Within the study of doping limits (r2SCAN, against HSE06's band edges), orthorhombic SrSnO3 (Pnma) is found to have a n-type doping limit below the conduction-band bottom of -0.94 eV and a p-type doping limit above the valence-band top of 0.93 eV.

Within the study of doping limits (r2SCAN, against HSE06's band edges), kesterite Ag₂ZnSnTe₄ is found to have a n-type doping limit below the conduction-band bottom of 0.15 eV, a p-type doping limit above the valence-band top of -0.10 eV and a higher doping limit of 0.15 eV.

Within the study of doping limits (r2SCAN, against HSE06's band edges), GeSi2O6 (C2/c) is found to have a n-type doping limit below the conduction-band bottom of 0.38 eV and a p-type doping limit above the valence-band top of 0.62 eV.

Within the study of doping limits (r2SCAN, against HSE06's band edges), Rb2CN2 (C2/m) is found to have a n-type doping limit below the conduction-band bottom of 0.82 eV, a p-type doping limit above the valence-band top of 1.31 eV and a higher doping limit of 1.31 eV.

Bi₂SeS₂ (R3̄m) was studied in the study of doping limits (r2SCAN+rVV10, against HSE06's band edges), where its n-type doping limit below the conduction-band bottom equals -0.18 eV and its p-type doping limit above the valence-band top equals 0.37 eV.

Within the study of doping limits (r2SCAN, against HSE06's band edges), ordered chalcopyrite ZnSnP₂ is found to have a n-type doping limit below the conduction-band bottom of 0.19 eV and a p-type doping limit above the valence-band top of 0.00 eV.

Within the study of doping limits (r2SCAN, against HSE06's band edges), LaCuCdP₂ (P3m1) is found to have a n-type doping limit below the conduction-band bottom of -0.098 eV and a p-type doping limit above the valence-band top of 0.39 eV.

Zn₂Si₂AsP₃ (C2) was studied in the study of doping limits (r2SCAN, against HSE06's band edges), where its n-type doping limit below the conduction-band bottom equals 0.13 eV, its p-type doping limit above the valence-band top equals -0.09 eV and its lower doping limit equals -0.09 eV.

Tl₃SbS₃ (R3m) was studied in the study of doping limits (r2SCAN+rVV10, against HSE06's band edges), where its n-type doping limit below the conduction-band bottom equals 0.32 eV.

HgGa4Sb4Te (R3m) was studied in the study of doping limits (r2SCAN, against HSE06's band edges), where its n-type doping limit below the conduction-band bottom equals -0.15 eV and its p-type doping limit above the valence-band top equals 0.19 eV.

Within the study of doping limits (r2SCAN+rVV10, against HSE06's band edges), BiSc3S6 (P21/m) is found to have a n-type doping limit below the conduction-band bottom of 0.77 eV, a p-type doping limit above the valence-band top of 0.33 eV and a higher doping limit of 0.77 eV.

SbSe₂ (C2/m) was studied in the study of doping limits (r2SCAN+rVV10, against HSE06's band edges), where its n-type doping limit below the conduction-band bottom equals 0.51 eV, its p-type doping limit above the valence-band top equals -0.38 eV and its lower doping limit equals -0.38 eV.

Within the study of doping limits (r2SCAN, against HSE06's band edges), PtGeS (Pca21) is found to have a n-type doping limit below the conduction-band bottom of -0.80 eV, a p-type doping limit above the valence-band top of -0.40 eV and a lower doping limit of -0.80 eV.

Within the study of doping limits (r2SCAN+rVV10, against HSE06's band edges), CsLuHgTe₃ (Cmcm) is found to have a n-type doping limit below the conduction-band bottom of 0.52 eV and a p-type doping limit above the valence-band top of -0.42 eV.

BaIn₂P₂ (P2₁/m) was studied in the study of doping limits (r2SCAN+rVV10, against HSE06's band edges), where its n-type doping limit below the conduction-band bottom equals -0.34 eV and its p-type doping limit above the valence-band top equals -0.56 eV.

Ag₂P₃ (C2/m) was studied in the study of doping limits (r2SCAN, against HSE06's band edges), where its n-type doping limit below the conduction-band bottom equals -0.25 eV and its p-type doping limit above the valence-band top equals -0.44 eV.

Within the study of doping limits (r2SCAN+rVV10, against HSE06's band edges), spinel MgIn₂Se₄ is found to have a n-type doping limit below the conduction-band bottom of 0.02 eV and a p-type doping limit above the valence-band top of 0.99 eV.

alpha-Nd₂S₃ was studied in the study of doping limits (r2SCAN, against HSE06's band edges), where its n-type doping limit below the conduction-band bottom equals -1.47 eV and its p-type doping limit above the valence-band top equals 0.16 eV.

Within the study of doping limits (r2SCAN+rVV10, against HSE06's band edges), CuAlSiSe₄ (I4̄) is found to have a n-type doping limit below the conduction-band bottom of 1.51 eV and a p-type doping limit above the valence-band top of 0.39 eV.

Within the study of doping limits (r2SCAN+rVV10, against HSE06's band edges), Sb₄Te₃S₃ (Cm) is found to have a n-type doping limit below the conduction-band bottom of 0.19 eV, a p-type doping limit above the valence-band top of -0.43 eV and a lower doping limit of -0.43 eV.

CsNdCdTe₃ (Cmcm) was studied in the study of doping limits (r2SCAN+rVV10, against HSE06's band edges), where its n-type doping limit below the conduction-band bottom equals 0.24 eV, its p-type doping limit above the valence-band top equals 0.01 eV and its lower doping limit equals 0.01 eV.

perovskite LaYO₃ was studied in the study of doping limits (r2SCAN, against HSE06's band edges), where its n-type doping limit below the conduction-band bottom equals 0.98 eV.

Within the study of doping limits (r2SCAN, against HSE06's band edges), CaSnN₂ (Pna2₁) is found to have a n-type doping limit below the conduction-band bottom of -0.59 eV and a p-type doping limit above the valence-band top of 1.17 eV.

Within the study of doping limits (r2SCAN+rVV10, against HSE06's band edges), MgBeTe₂ (I4̄2d) is found to have a n-type doping limit below the conduction-band bottom of 0.58 eV, a p-type doping limit above the valence-band top of -0.30 eV and a higher doping limit of 0.58 eV.

Within the study of doping limits (r2SCAN+rVV10, against HSE06's band edges), Cd4BeTe5 (I-4) is found to have a n-type doping limit below the conduction-band bottom of 0.20 eV and a p-type doping limit above the valence-band top of -0.38 eV.

orthorhombic perovskite NaTaO₃ (Pnma) was studied in the study of doping limits (r2SCAN, against HSE06's band edges), where its n-type doping limit below the conduction-band bottom equals -0.64 eV.

Within the study of doping limits (r2SCAN+rVV10, against HSE06's band edges), Bi₂SiTe₄ (R3̄m) is found to have a n-type doping limit below the conduction-band bottom of 0.949 eV and a p-type doping limit above the valence-band top of 1.02 eV.

Cu₂BeGeTe₄ (I4̄) was studied in the study of doping limits (r2SCAN+rVV10, against HSE06's band edges), where its n-type doping limit below the conduction-band bottom equals 0.20 eV, its p-type doping limit above the valence-band top equals -0.19 eV and its lower doping limit equals -0.19 eV.

Within the study of doping limits (r2SCAN, against HSE06's band edges), rhombohedral GeTe is found to have a n-type doping limit below the conduction-band bottom of 0.69 eV and a p-type doping limit above the valence-band top of -0.41 eV.

Within the study of doping limits (r2SCAN+rVV10, against HSE06's band edges), LiBaYTe₃ (Cmcm) is found to have a n-type doping limit below the conduction-band bottom of -0.82 eV, a p-type doping limit above the valence-band top of -0.08 eV and a higher doping limit of -0.08 eV.

Cd₂Zn₂Te₃Se (C2) was studied in the study of doping limits (r2SCAN, against HSE06's band edges), where its n-type doping limit below the conduction-band bottom equals -0.256 eV and its p-type doping limit above the valence-band top equals -0.34 eV.

Cu2CdSiS4 (I-42m) was studied in the study of doping limits (r2SCAN, against HSE06's band edges), where its n-type doping limit below the conduction-band bottom equals 0.90 eV, its p-type doping limit above the valence-band top equals 0.20 eV and its lower doping limit equals 0.20 eV.